DFT (PBEsol) run on orthorhombic Sb4N6O (Pnnm) finished: B0 = 57 GPa
DFT (LDA) run on monoclinic TlAgCdS2 (P2/c) finished: average electron effective mass = 0.40 m₀
EAM (force field) run on TiFePd2 (I4/mmm) finished: B0 = 154 GPa
hybrid DFT (HSE06) run on trigonal Ti2ZrSe5Te (P3m1), +3% biaxial strain in the (0001) plane, other dimensions held (remark: doubtful: the average over energy may be far from the value at the Fermi level itself, and can even change the other way) finished: density of states within about 0.2 eV of the Fermi energy = 0.143 states/eV per atom